Calculated properties

MACE-MPA-0 (machine-learned potential) run on Co3FeB2 (Fmm2) (remark: doubtful: the cell and its end members may not have kept one structure) finished: mixing energy relative to Fe2B and Co2B in the I4/mcm structure = -7.495 meV/atom